First-principles data

* NbMoN2 in P3m1, neutral Mo-on-Nb antisite (site 2 of 2), 32-atom cell, from the pure elements: AM05 (remark: doubtful: it includes the strain energy of another functional's geometry) formation energy 1.06 eV